Calculated properties

bare MgO(100), ordered monolayer of the phosphonic acid C6H7O3P (R-PO(OH)2 → RPO3H* + H*, R = phenyl, H* on a surface anion), 3.79 molecules per nm², 2 per cell / rev-vdW-DF2 (remark: this kind of calculation missed its lab check; such changes were mostly too negative; protons moved, so the layer isn't quite the equation's product; the molecules pull a cation off the surface, and may etch it) / Φ_coated − Φ_uncoated (step in E_vac at zero band bending) -0.69 eV
pristine (111) facet of Rh, ordered monolayer of the phosphonic acid C12H27O3P (R-PO(OH)2 → RPO3* + H2, R = dodecyl), 3.22 molecules per nm², 1 per cell / BEEF-vdW on rev-vdW-DF2 geometries (remark: this kind of calculation missed its lab check; such changes were mostly too negative) / work function change upon coating -0.59 eV